Computed values

- α-GaN, Be(Ga)-Mg(Ga) associate: HSE06 E_bind for Be(Ga)⁰ + Mg(Ga)⁻¹ → (Be(Ga)–Mg(Ga))⁻¹ (energy released on pairing) 0.08 eV, E_bind for Be(Ga)⁻¹ + Mg(Ga)⁻¹ → (Be(Ga)–Mg(Ga))⁻² (energy released on pairing) -0.45 eV
- Ba2 Se2 Te1 (space group I4/mmm, tetragonal), self-trapped electron polaron: r²SCAN+rVV10 polaron binding energy 0.31 eV, energy level below the conduction band minimum 1.20 eV, distortion energy E_dist 0.89 eV, migration barrier 0.31 eV
- Ba1 Bi1 F1 Mn1 (space group P4/nmm, tetragonal), (1 0 0) face, Ba1 Bi1 F1 Mn1-terminated, with Ba1 Bi1 F1 Mn1 beneath, from the bulk band edges: r²SCAN+rVV10 valence band maximum below the vacuum level 3.5 eV
- RbScCr2O8 (space group P-3m1), (0001) surface, ending in half a plane of Rb over O, from the bulk band edges: HSE06 valence band maximum below the vacuum level 7.0 eV
- Ge0.875Pb0.125Se (space group Pnma), random alloy: r²SCAN+rVV10 ⟨dNN(Ge–Se)⟩ 2.56 angstrom, ⟨dNN(Pb–Se)⟩ 2.87 angstrom
- As2 Ca1 Ga2 (space group R-3m, rhombohedral), (10-11) face, terminated by half a layer of Ca, with As beneath: r2SCAN surface energy σ 0.8 J/m2
- Cu9Ga4 (space group P-43m), dilute P solute: r2SCAN (remark: it replaces Cu) solution energy at the solubility limit 1.06 eV, change in volume on solute incorporation 2.3 Å³ per solute atom
- O2 Si1 (space group I-42d, tetragonal), H(i), growth conditions giving the lowest defect formation energy: r²SCAN with HSE06 band edges formation energy at the VBM for charge state +1 -1.82 eV, formation energy at the VBM for charge state 0 3.05 eV, formation energy at the VBM for charge state -1 8.14 eV